Within the study of a defect (r2SCAN+rVV10, against HSE06's band edges), Va(Te) in chalcopyrite lithium indium telluride (No. 122) is found to have a defect's formation energy in mid-gap, under the growth that favours it of 1.44 eV.

Within DFT (r2SCAN), Ba3La2GeS4 (No. 8) is found to have a shear modulus of 29 GPa and a Young's modulus of 73 GPa.

Within DFT (r2SCAN), FeCoP (iron cobalt phosphide) (No. 216) is found to have an energy of formation of -0.29 eV per atom.

Mg2CdF6 (magnesium cadmium fluoride) (No. 136) was studied in DFT (r2SCAN), where its density equals 4.17 g/cm³, its energy above competing phases equals 33 meV/atom and its cohesive energy equals 4.43 eV/atom.

The (001) facet of KIr2As2 (potassium iridium arsenide) (No. 139) (slab: large) was studied in DFT (r2SCAN), where its adsorption energy of C by r2SCAN equals 3.78 eV.

The (101) facet of Mg16TcSb7N24 (No. 6) was studied in DFT (r2SCAN) (remark: may be polar), where its surface energy equals 1.15 J/m².

Ac2Al9 (Cmcm) was studied in DFT (r2SCAN), where its volume equals 21.9 Å³ per atom.

WTeSe (No. 11) was studied in r2SCAN+rVV10, where its energy of formation equals -0.35 eV per atom.

Na3NbO4 (sodium orthoniobate) (No. 1) (NM calculation) was studied in DFT (r2SCAN), where its calculated least direct gap equals 4.47 eV.

Within derived from HSE06, and from the study of doping limits (r2SCAN+rVV10, against HSE06's band edges), Ca3Y2Te6 (calcium yttrium telluride) (No. 12) is found to have a span between the two doping limits of 1.26 eV.

Within DFT (r2SCAN), Y2ZrO5 (yttrium zirconium oxide) (No. 63) (remark: without LO-TO splitting) is found to have a top optical phonon of 704 cm⁻¹.

Within r2SCAN+U, NaLaCo2O5 (sodium lanthanum cobalt oxide) (No. 11) is found to have a volume of 11.2 Å³ per atom.

Within r2SCAN+rVV10, WSeCl4 (No. 79) is found to have a volume of 27.8 Å³ per atom.

Within DFT (PBEsol), Li2CoNiAl4 intermetallic (No. 123) is found to have a calculated band gap of 0.00 eV.

La7Nb16N32 (lanthanum niobium nitride) (No. 6) was studied in DFT (r2SCAN), where its energy of formation equals -1.29 eV per atom.

Within r2SCAN+rVV10, SrPbW2O8 (strontium lead tungsten oxide) (No. 82) is found to have a calculated band gap of 3.89 eV.